Simulation summary

Zn3CdAs8 (C222) | PET-OMat-S (machine-learned potential) | V/N 23.4 Å^3/atom